Computed values

- amorphous In-Ga-Zn-O (In:Ga:Zn = 2:1:1), Zn atom (bonded to 5 O at 1.99 to 2.15 Å), defect-free, melt-quenched sample 8: r2SCAN with semicore states (remark: such values missed their lab check; a learned potential made the glass) QCC C_Q for Zn-67 19.6 MHz
- amorphous In-Ga-Zn-O (In:Ga:Zn = 2:1:3), Zn atom (bonded to 4 O; 3.88 Å from the defect) at an O vacancy (charge +2; the missing O was bonded to 1 In, 1 Ga and 2 Zn; nearest metals Zn at 2.1 Å, Zn at 2.3 Å, In at 2.4 Å, Ga at 2.4 Å and Zn at 3.3 Å): LAK on r2SCAN geometries (remark: such values missed their lab check; a learned potential made the glass) QCC C_Q for Zn-67 -31.3 MHz